- C3Hf2Nb [I4/mmm]: PET-OMAD-S (machine-learned potential) ΔHf -0.9 eV/atom
- GePdPt [I-4m2]: r2SCAN+SOC (remark: doubtful: it includes the strain energy of another functional's geometry) ΔHf -0.4 eV/atom
- As5HfLa4 [I4]: r2SCAN ΔHf -1.6 eV/atom
- AgAl3Cu2Y3 [P-6]: PBEsol ΔHf -0.5 eV/atom